First-principles data

Crystal & Method & Remark & Result \\
\hline
a single Zn adatom on two layers of pseudomorphic Zn on Cu(100) & DFT-PBEsol & not checked against measurements; the adatom is metastable, as it's lower once it enters or rearranges the surface; it may sink or react before it hops; the adatom is partly embedded, or the surface buckles under it; probably depends on the cell's size; the added element's arrangement is assumed & adatom migration barrier for hopping in the most favorable direction 0.174 eV; ΔE$_{hop}$, second easiest direction 0.291 eV \\
single cobalt adatom on Mo(110) whose surface layer is a quarter Pb & r2SCAN+rVV10 & not checked against measurements; the adatom is metastable, as it's lower once it enters or rearranges the surface; the added element's arrangement is assumed & adatom migration barrier for hopping in the most favorable direction 0.967 eV \\
a single Cr adatom on Rh(111) & RPBE & the same calculation in r2SCAN+rVV10 missed its lab check on barriers; functionals disagree on its spin & adatom migration barrier for hopping in the most favorable direction 0.115 eV \\
isolated Y atom on Ru(0001) precovered with 1 ML of fcc-site H & rev-vdW-DF2 & the same calculation in r2SCAN+rVV10 missed its lab check on barriers; the adatom is metastable, as it's lower once it enters or rearranges the surface & adatom migration barrier for hopping in the most favorable direction 0.514 eV \\